compound, space group, system, theory, remark, result
Al₂Te₂BrI, "P1, No. 1", -, rev-vdW-DF2, -, hole effective mass (harmonic mean over directions) 0.623 mₑ
MgAs₂O₆, "P-31m, No. 162", -, r²SCAN+D3(BJ), doubtful, hole effective mass (harmonic mean over directions) 3.169 mₑ
ThOPo, P4/nmm, "sheet, 2 layers", rVV10, -, hole effective mass (harmonic mean over directions) 0.235 mₑ
LiH₂N, "C2/c, No. 15", -, MVS, -, hole effective mass (harmonic mean over directions) 1.275 mₑ
ordered MoS₀.₅Te₁.₅, "Pmn2₁, No. 31", "two-dimensional structure, 2-layer slab", r²SCAN+rVV10, -, hole effective mass (harmonic mean over directions) 1.534 mₑ
ordered Al₁.₅Ga₀.₅S₃, "Cm, No. 8", -, r²SCAN, -, "hole effective mass (harmonic mean over directions) 0.797 mₑ; G_H 22.07 GPa; Young's modulus E in the Hill approximation 54.53 GPa; E_mix (ref. Ga₂S₃ and Al₂S₃, both I41md) 1.663 meV/atom; VRH Poisson's ratio 0.236; longitudinal wave velocity of the polycrystalline aggregate 5.190 km/s"
In₄Al₅GaAs₈Bi₂, "C2, No. 5", -, r²SCAN, -, "hole effective mass (harmonic mean over directions) 0.104 mₑ; E_mix (ref. In₂Al₃As₄Bi and In₂Ga₃As₄Bi, both I-4m2) -2.306 meV/atom"
CrPO5, P4/n, -, r²SCAN, doubtful, hole effective mass (harmonic mean over directions) 4.457 mₑ
Pb₅SSe₃Te, "Cm, No. 8", -, DFT-LDA, doubtful, hole effective mass (harmonic mean over directions) 0.115 mₑ
Ag₃VS₃Se, "R3m, No. 160", -, GGA-PBEsol, -, hole effective mass (harmonic mean over directions) 0.649 mₑ; median optical transition energy 3.676 eV
Ba3Sr3Bi2SbCl3, Cm, -, r²SCAN, -, "hole effective mass (harmonic mean over directions) 0.571 mₑ; G_H 9.09 GPa; Young's modulus E in the Hill approximation 23.63 GPa; E_mix (ref. BaSrSbCl and BaSrBiCl, both R3m) -0.307 meV/atom; VRH Poisson's ratio 0.300; longitudinal wave velocity of the polycrystalline aggregate 2.580 km/s"
ZnSiO₃, "R3c, No. 161", -, AK13, -, hole effective mass (harmonic mean over directions) 2.038 mₑ
InGeBr₃, "R-3, No. 148", -, optB88-vdW, -, hole effective mass (harmonic mean over directions) 0.445 mₑ
ScSbTe3, Pnma, -, WC, -, hole effective mass (harmonic mean over directions) 0.746 mₑ
NiPO₄, "I4₁md, No. 109", -, WC, doubtful, hole effective mass (harmonic mean over directions) 2.392 mₑ
SrMgZnF₆, "P312, No. 149", -, GGA-PBEsol, doubtful, hole effective mass (harmonic mean over directions) 4.968 mₑ
BaPb3O4, Pm, -, rev-vdW-DF2, -, hole effective mass (harmonic mean over directions) 0.926 mₑ
BaSn₂Te₃, "Pmc2₁, No. 26", -, DFT-LDA, -, hole effective mass (harmonic mean over directions) 0.543 mₑ
LaH₂Cl, "R-3m, No. 166", "two-dimensional structure, 1-layer slab", rVV10, -, hole effective mass (harmonic mean over directions) 0.376 mₑ
AlGa₅Te₆, "Cm, No. 8", -, HSE06+D3(BJ), -, "hole effective mass (harmonic mean over directions) 0.221 mₑ; highest zone-center phonon frequency of the computed cell 394.1 cm⁻¹; E_mix (ref. GaTe and AlTe, both R-3m) -3.507 meV/atom; VRH Poisson's ratio 0.225"
SrGeN₂, "I-42d, No. 122", -, r²SCAN, -, hole effective mass (harmonic mean over directions) 1.004 mₑ
Ca₃V₂O₈, "C2/m, No. 12", -, SCAN, -, hole effective mass (harmonic mean over directions) 2.350 mₑ
Li₂MgZrSe₂S₂, "P2/m, No. 10", -, TASK, -, hole effective mass (harmonic mean over directions) 0.574 mₑ
RbPt₂Se₃, "R-3m, No. 166", -, HSE, -, hole effective mass (harmonic mean over directions) 0.977 mₑ
GaS, C2/m, -, rVV10, -, hole effective mass (harmonic mean over directions) 0.658 mₑ
SbAsSSe2, Cm, -, LDA (VWN), doubtful: the gap is so narrow that the bands may be inverted, hole effective mass (harmonic mean over directions) 0.386 mₑ
In₃GaSe₂S₂, "Pm, No. 6", -, DFT-LDA, -, hole effective mass (harmonic mean over directions) 0.170 mₑ
Ca₂Ge₃O₈, "C2/m, No. 12", -, HISS, doubtful, hole effective mass (harmonic mean over directions) 2.711 mₑ
LiGeBiTe₃, "P3m1, No. 156", -, LAK, -, hole effective mass (harmonic mean over directions) 0.373 mₑ
Pb4STe3, P-1, -, mBJ, doubtful, hole effective mass (harmonic mean over directions) 0.163 mₑ
ordered GeS₀.₂₅Se₀.₇₅, "P2₁/m, No. 11", "two-dimensional structure, 1-layer slab", DFT-LDA, -, hole effective mass (harmonic mean over directions) 0.306 mₑ
AlSbO₄, "Pnc2, No. 30", -, GGA-PBEsol, -, hole effective mass (harmonic mean over directions) 2.097 mₑ